Calculated properties

We ran r2SCAN ΔSCF on C-site Al (Al_{C}) in 4H-CSi (space group P63mc, hexagonal) (4H polytype, charge -1, on the C site with 4 Si at 1.89 Å, atom: Si with 3 C at 1.89 Å and 1 Al at 2.18 Å, 2.2 Å from the defect) (remark: such values missed their lab check; metastable, as the same atoms form a lower defect; the frozen core may make Si's shifts 10 to 20% too large) and found that its Si 2p XPS chemical shift vs. the equivalent site in the defect-free crystal is -1.76 eV, its Si 2p core-level shift with respect to the site-averaged pristine bulk value is -1.75 eV, its Si 2p BE shift due to initial-state effects, relative to the same lattice site in the pristine bulk is -1.51 eV and its screening contribution to the Si 2p binding-energy shift with respect to the corresponding site in the pristine crystal is -0.25 eV.

We ran HSE06 ΔSCF on a Si atom (bonded to 3 Si at 2.34 to 2.38 Å and 1 Sb at 2.62 Å; bonded to the added Sb; 1.0 Å into the Si from the interface) at a Si dangling bond (backed by two O and one Si) with Sb in place of the Si (charge 0; 1.7 Å into the amorphous SiO2 from the interface) in a stack of Si(110)–SiO2 interface (remark: atoms' shifts narrowly missed their lab check; one small model of the interface; the frozen core made Si's shifts 12% too large in test molecules) and found that its ΔEB(Si 2p) referenced to the mean EB inside the Si without the defect is -0.21 eV.

We ran HSE06 ΔSCF on r2SCAN geometries on In-site Zn paired with In-site Si (Zn_{In}–Si_{In}) in cubic In2O3 (charge 0, on the In site with 6 O at 2.13 to 2.23 Å, atom: Si with 4 O at 1.65 to 1.70 Å, part of the defect) (remark: such values missed their lab check; the frozen core may make Si's shifts 10 to 20% too large) and found that its Si 2p XPS chemical shift vs. Si on the In site (q = +1) is -0.90 eV.

We ran r2SCAN ΔSCF on a B monovacancy paired with B-site Si (V_{B}–Si_{B}) in zinc-blende BN (charge -2, atom: Si with 4 N at 1.61 to 1.74 Å, part of the defect) (remark: such values missed their lab check; the frozen core may make Si's shifts 10 to 20% too large) and found that its Si 2p XPS chemical shift vs. Si on the B site (q = +1) is -2.41 eV, its Si 2p BE shift due to initial-state effects, relative to the Si-on-B defect at q = +1 is -2.40 eV and its final-state contribution to the Si 2p core-level shift relative to Si on the B site in charge state +1 is -0.01 eV.

When a Si atom (bonded to 4 N at 1.68 to 1.96 Å; 2.4 Å from the defect's centre; 4.9 Å into the amorphous Si3N4 from the interface at the Ga face (0001) of GaN) at an N vacancy (charge +3; 3.7 Å into the amorphous Si3N4 from the interface at the Ga face (0001) of GaN) in a stack of Si3N4 on the polar faces of GaN is calculated with HSE06 ΔSCF (remark: atoms' shifts narrowly missed their lab check; one small model of the interface; includes a wider rearrangement of the stack; a bond of the stack has broken; a lower structure may be missing; the frozen core made Si's shifts 12% too large in test molecules), the ΔBE (Si 2p, same atom, with defect minus without) is 1.42 eV.

We ran r2SCAN ΔSCF on HSE06 geometries on a Si atom (bonded to 3 O at 1.64 to 1.66 Å and 1 Si at 2.48 Å; 1.3 Å from the defect's centre; 4.2 Å into the amorphous Si4O5N2 from the interface) at an O vacancy (charge 0; 4.2 Å into the amorphous Si4O5N2 from the interface) in a stack of Si(001)–Si4O5N2 interface (remark: atoms' shifts narrowly missed their lab check; one small model of the interface; the frozen core made Si's shifts 12% too large in test molecules; includes this model's interface dipole) and found that its ΔEB(Si 2p) referenced to the mean EB inside the Si without the defect is 3.48 eV.

We ran r2SCAN ΔSCF on HSE06 geometries on a Si atom (bonded to 3 C at 1.85 to 1.88 Å; 2.0 Å from the defect's centre; 3.2 Å into the 4H-SiC from the interface at the Si face (0001) of 4H-SiC) at a C vacancy (charge +2; 3.8 Å into the 4H-SiC from the interface at the Si face (0001) of 4H-SiC) in a stack of SiO2 on polar 4H-SiC surfaces (remark: atoms' shifts narrowly missed their lab check; one small model of the interface; the frozen core made Si's shifts 12% too large in test molecules) and found that its Si 2p binding energy minus its average over interior sites of the 4H-SiC without the defect is 1.02 eV.

When a Si atom (bonded to 4 O at 1.60 to 1.64 Å; 5.9 Å into the amorphous SiO2 from the interface) in a stack of a-SiO2 on rutile-phase SnO2(101) is calculated with HSE06 ΔSCF (remark: atoms' shifts narrowly missed their lab check; one small model of the interface; the frozen core made Si's shifts 12% too large in test molecules), the Si 2p binding energy shift relative to the average inside the amorphous SiO2 is 0.01 eV.

When a Si atom (bonded to 1 H at 1.43 Å and 3 N at 1.71 to 1.76 Å; bonded to the added H; 3.6 Å into the amorphous Si3N4 from the interface) at interstitial H (charge -1; 4.6 Å into the amorphous Si3N4 from the interface) in a stack of Si(001)–Si3N4 interface is calculated with r2SCAN ΔSCF on HSE06 geometries (remark: atoms' shifts narrowly missed their lab check; one small model of the interface; the frozen core made Si's shifts 12% too large in test molecules; includes this model's interface dipole), the ΔEB(Si 2p) referenced to the mean EB inside the Si without the defect is 1.20 eV.

We ran r2SCAN ΔSCF on HSE06 geometries on a Si atom (bonded to 2 O at 1.68 to 1.69 Å, 1 N at 1.71 Å and 1 Si at 2.36 Å; 1.4 Å from the defect's centre; 0.3 Å into the amorphous SiO2 from the interface) at an O vacancy (charge -2; 0.4 Å into the amorphous SiO2 from the interface) in a stack of SiO2-on-Si3N4 structure (remark: atoms' shifts narrowly missed their lab check; one small model of the interface; the carrier is trapped on other atoms nearby; the frozen core made Si's shifts 12% too large in test molecules) and found that its ΔBE (Si 2p, same atom, with defect minus without) is -2.61 eV.

When a Si atom (bonded to 2 O at 1.61 to 1.76 Å and 2 Si at 2.33 to 2.35 Å; 2.4 Å from the defect's centre; 0.5 Å into the Si from the interface) at an O vacancy with added H (charge +3; 0.5 Å into the amorphous HfO2 from the interface) in a stack of HfO2 on Si(001) is calculated with r2SCAN ΔSCF on HSE06 geometries (remark: atoms' shifts narrowly missed their lab check; one small model of the interface; includes a wider rearrangement of the stack; atoms move off their sites; the passivant doesn't stay bonded at the defect; the frozen core made Si's shifts 12% too large in test molecules), the ΔBE (Si 2p, same atom, with defect minus without) is 0.22 eV.

When Li in an interstitial position paired with an Au substitutional (Li_{i}–Au_{Si}) in Si-I (charge -2, atom: Si with 3 Si at 2.33 to 2.36 Å, 1 Au at 2.40 Å and 1 Li at 2.69 Å, 2.4 Å from the defect) is calculated with PBEsol ΔSCF on r2SCAN geometries (remark: such values missed their lab check; one k-point can split like atoms by about 0.3 eV; the frozen core may make Si's shifts 10 to 20% too large), the Si 2p BE shift vs. pristine crystal is -1.01 eV.

When a Si atom (bonded to 4 O at 1.60 to 1.63 Å; bonded to the added O; 1.7 Å into the amorphous SiO2 from the SiO2/HfO2 interface nearest the channel's upper face) at interstitial O (charge -2; 3.1 Å into the amorphous SiO2 from the SiO2/HfO2 interface nearest the channel's upper face) in a stack of (001) silicon with HfO2 over an interlayer of SiO2 is calculated with PBEsol ΔSCF on HSE06 geometries (remark: atoms' shifts narrowly missed their lab check; one small model of the interface; includes a wider rearrangement of the stack; atoms move off their sites; the frozen core made Si's shifts 12% too large in test molecules), the ΔBE (Si 2p, same atom, with defect minus without) is -0.54 eV, the ΔEB^initial(Si 2p) vs. the same atom without the defect is -0.61 eV and the final-state contribution to the Si 2p core-level shift relative to the same atom without the defect is 0.07 eV.

When Si on Hf's site next to interstitial Cu in monoclinic HfO2 (space group P21/c) (charge +1, atom: Si with 5 O at 1.67 to 1.89 Å and 1 Cu at 2.34 Å, part of the defect) is calculated with PBEsol ΔSCF on r2SCAN geometries (remark: such values missed their lab check; the frozen core may make Si's shifts 10 to 20% too large), the Si 2p XPS chemical shift vs. Si on the Hf site (q = 0) is 0.19 eV.

When a Si atom (bonded to 3 Si at 2.35 to 2.43 Å; 2.0 Å from the defect's centre; 6.6 Å into the Si0.75Ge0.25 from the interface) at a Ge vacancy (charge -1; spin moment 1 μB; 7.7 Å into the Si0.75Ge0.25 from the interface) in a stack of SiO2 on Si0.75Ge0.25(001) strained to Si is calculated with r2SCAN ΔSCF on HSE06 geometries (remark: atoms' shifts narrowly missed their lab check; one small model of the interface; the alloy is an ordered stand-in; the mean of any spin-split line; the frozen core made Si's shifts 12% too large in test molecules), the ΔBE(Si 2p) vs. the interior average of defect-free Si0.75Ge0.25 is -0.64 eV.

When a Si atom (bonded to 2 O at 1.64 to 1.66 Å, 1 Si at 2.31 Å and 1 Ge at 2.33 Å; bonded to the added O; 0.8 Å into the Si0.5Ge0.5 from the Si0.5Ge0.5/SiO2 interface at the channel's upper face) at a Si dangling bond (backed by one Ge, one O and one Si) with added OH (charge 0; 0.2 Å into the amorphous SiO2 from the Si0.5Ge0.5/SiO2 interface at the channel's upper face) in a stack of HfO2/SiO2 on Si0.5Ge0.5(001) strained to Si is calculated with HSE06 ΔSCF (remark: atoms' shifts narrowly missed their lab check; one small model of the interface; the alloy is an ordered stand-in; the frozen core made Si's shifts 12% too large in test molecules), the ΔBE (Si 2p, same atom, with defect minus without) is 0.50 eV.